DFT results

Task: estimate the r²SCAN result for NiIr3 (P63/mmc).
Answer: bulk modulus 324 GPa

Task: estimate the r²SCAN result for Zr3CsN4 (R-3m).
Answer: volume per atom 15 Å³/atom

Q: What does r²SCAN give for CoNi2 (Immm)?
A: The volume per atom is 11 Å³/atom.

Task: estimate the r²SCAN result for GePBr (Pnma).
Answer: G-modulus 13 GPa and Young's modulus of elasticity 31 GPa

Q: What does r²SCAN give for Y2Pb2O7 (Fd-3m)?
A: The theoretical direct band gap is 1.52 eV.

Q: What does r²SCAN give for AlPd4Ni (Cmmm)?
A: The bulk modulus is 177 GPa.

Q: What does r²SCAN give for palladium phosphide sulfide (Pbcn)?
A: The optical dielectric constant calculated with r2SCAN is 12.12.

Q: What does r²SCAN+rVV10 give for the (001) surface of Ba2Mg4Mn2Rh3Pd4 (Cm)?
A: The surface energy is 0.3 J/m².

Task: estimate the PBEsol result for PdTl2 (I4/mcm).
Answer: enthalpy of formation -0.2 eV per atom

Task: estimate the HSE06 result for Pt3K2S4 (Fmmm).
Answer: theoretical band gap Eg 2.2 eV

Q: What does r²SCAN give for Al5Re3Sm4 (C2) (spin polarisation off)?
A: The ρ_calc is 8.99 g/cm^3 and the density of states at the Fermi level is 0.579 per eV per atom.

Task: estimate the r²SCAN result for YSr4O4N (I4/m).
Answer: magnetic moment 0.0 μB per atom